ScTi$_{2}$VN$_{2}$ (space group Amm2) / r2SCAN meta-GGA / formation enthalpy -1.29 eV per atom
LaTiRuO$_{6}$ (space group P6$_{3}$22) / r2SCAN+U, Reuss's bound at 300 K / Reuss bound on the bulk modulus at room temperature calculated with r²SCAN+U 144.5 GPa
LiPdH$_{3}$ (space group Pm-3m) / r2SCAN meta-GGA / net magnetization 0.00 Bohr magnetons per atom
Na$_{3}$Mg$_{6}$Sc(PO$_{4}$)$_{6}$ (space group R-3c) / r2SCAN meta-GGA / E$_{hull}$ (compound itself excluded from the hull) 45 meV atom⁻¹
ordered In$_{0.75}$Al$_{0.25}$P (space group P-43m) / B3LYP / net magnetization 0.00 Bohr magnetons per atom
TiSn$_{7}$O$_{16}$ (space group Cmmm) / r2SCAN meta-GGA / net magnetization 0.00 Bohr magnetons per atom
PdScTe (space group Pnma), (1 1 1) face / r2SCAN meta-GGA / surface formation energy 0.13 J/m^2
CdInGeAsSeCl$_{2}$ (space group P-3m1) / r2SCAN meta-GGA / E$_{hull}$ (compound itself excluded from the hull) 34 meV atom⁻¹
KNa8V3O3S9 (space group P21) / GGA-PBEsol / formation enthalpy -1.37 eV per atom
AuSi$_{3}$C$_{4}$As (space group P3m1), temperature: 300 / Boltzmann equation in the hybrid HSE06 / HSE06-BTE ⟨κ$_{l}$⟩ at room temperature 125.28 W/m·K / min. principal κ$_{L}$ (300 K, BTE, HSE06) 44.17 W/m·K / max-to-min anisotropy ratio of the phonon thermal conductivity at room temperature from HSE06 BTE calculations 3.75 / mean relative phonon linewidth at room temperature (BTE, HSE06) 0.24 % / ratio of coherences' conductivity κ$_{C}$ to total lattice thermal conductivity at room temperature (Boltzmann equation, HSE06) 0.06 %
ordered Ga$_{0.2}$Al$_{0.8}$ (space group I4/m) / r2SCAN meta-GGA / spin polarization P of the electric current (P < 0 for minority spin) 0.00 % / smallest unscreened plasma frequency for any polarisation direction 11.41 eV / ω$_{p}$ (maximum over directions) 11.51 eV / ρ × λ 5.8 10⁻¹⁶ Ω m² / ρλ along the best axis 5.8 10⁻¹⁶ Ω m² / product of bulk resistivity and mean free path along the least favourable axis 5.9 10⁻¹⁶ Ω m²
Ni$_{4}$VO$_{4}$(PO$_{4}$)F$_{2}$ (space group Cc) / Boltzmann equation in r2SCAN+U (remark: without scattering by spins) / r2SCAN+U Boltzmann-transport phonon thermal conductivity anisotropy factor (highest/lowest direction) at room temperature 1.23 / r2SCAN+U BTE phonon thermal conductivity κ$_{ph}$ in the direction of poorest heat conduction at room temperature 4.06 W/m·K / average lattice thermal conductivity at room temperature from the Boltzmann transport equation with r2SCAN+U 4.55 W/m·K
AgScP$_{2}$S$_{6}$ (space group P-31c) / HSE06+D3 / theoretical band gap 2.94 eV
Cu$_{6}$Zn$_{2}$Al (space group Cmmm) / r2SCAN meta-GGA / line resistivity at 8 nm linewidth and 300 K (square cross-section, r2SCAN with any spin-orbit coupling correction) 12.5 uOhm cm / r2SCAN Drude scattering time τ of electrons at room temperature, including any SOC correction 15.5 fs / electrical resistivity due to phonon scattering at 77 K in the Ziman approximation, using r2SCAN with any correction for spin-orbit interaction 0.70 uOhm cm / bare plasma frequency from the r2SCAN functional, after any correction for spin-orbit effects 8.61 eV / phonon-limited TCR at room temperature (r2SCAN, including any SOC correction) 0.360 % per K / r2SCAN electrical resistivity anisotropy ratio (max/min, including any SOC correction) 1.07
melilite-type K$_{2}$CoV$_{2}$O$_{7}$ / r2SCAN+U / ρ$_{calc}$ 2.92 g/cm³ / E$_{hull}$ (compound itself excluded from the hull) -29 meV atom⁻¹
In4S3 (space group C2/m), temperature: 900, bands: hse06, carriers: holes, doping: 19 / AMSET without the carriers' screening of phonons (r2SCAN's bands fitted to HSE06's, with spin-orbit coupling) / AMSET-predicted Seebeck coefficient α at n$_{h}$ = 10¹⁹ cm⁻³ and T = 900 K 521 μV/K / maximum p-type power factor at 900 K from AMSET 0.5 μW/(cm K²) / doping-optimised p-type AMSET power factor along the most favourable axis at 900 K 0.6 μW/(cm K²) / ratio of the maximum p-type power factor along the best axis to the worst-axis power factor at the same carrier concentration (AMSET, 900 K) 2.7 / maximum p-type thermoelectric figure of merit at 900 K (assumed κ$_{L}$) 0.04
Ga$_{2}$VO$_{4}$ (space group Imma), wavelength: 633, thickness: 10 / r2SCAN meta-GGA (remark: only rough, in a semimetal) / plasma frequency anisotropy ω$_{p}$,mid/ω$_{p}$,max along the principal axes 0.90
Zr$_{6}$N$_{7}$ (space group R-3), (02-21) face / r2SCAN meta-GGA / work function φ 2.53 eV
Ba$_{3}$MgTe$_{2}$S$_{3}$ (space group P6$_{3}$/m) / r2SCAN+rVV10 / mean atomic volume 30.1 A^3/atom
cubic antiperovskite Ca$_{3}$GeO, temperature: 300, doping: 18 / r2SCAN with spin-orbit coupling / inertial effective mass at room temperature for electron doping of 10¹⁸ cm⁻³ 0.12 m0 / (S²σ)_max for electron doping (CRTA, τ = 10 fs, T = 300 K) 4.5 μW/(cm K²) / doping-optimised n-type power factor along the most favourable axis at room temperature for a 10 fs scattering time 4.5 μW/(cm K²) / conductivity mass m$_{cond}$ at room temperature and a hole density of 10¹⁸/cm³ 0.12 m0 / p-type PF_max (300 K, τ = 10 fs) 3.9 μW/(cm K²) / (S²σ)_max for hole doping along the highest-PF axis (CRTA, τ = 10 fs, T = 300 K) 3.9 μW/(cm K²)
NH$_{4}$GeBO$_{4}$ (space group Pna2$_{1}$) / r2SCAN meta-GGA / mean atomic volume 8.1 A^3/atom
Hg$_{8}$Te (space group P4/m) / r2SCAN+rVV10 / ρ$_{calc}$ 11.98 g/cm³ / atomisation energy per atom 0.93 eV per atom / DOS at E$_{F}$ 0.34 per eV per atom
HfZrGa6 (space group I4mm), (114) surface / GGA-PBEsol / surface formation energy 1.27 J/m^2
MgAl$_{2}$WN$_{4}$ (space group P6$_{3}$/mmc), temperature: 300 / Boltzmann equation in PET-MAD, on a structure that the potential relaxed and DFT didn't / average phonon thermal conductivity at room temperature from Boltzmann transport with an ML potential 55.63 W/m·K / largest principal value of the lattice thermal conductivity tensor at room temperature (machine learning interatomic potential, phonon BTE) 71.16 W/m·K / lattice thermal conductivity along the least conductive direction at room temperature (BTE, machine-learned potential) 24.57 W/m·K / max-to-min anisotropy ratio of the phonon thermal conductivity at room temperature from BTE calculations with a machine-learned force field 2.90 / directionally averaged lattice thermal conductivity κ$_{L}$ of the isotopically pure crystal at room temperature from the phonon BTE with an ML potential 59.17 W/m·K / MLIP-BTE average phonon linewidth normalized by frequency at room temperature 0.66 %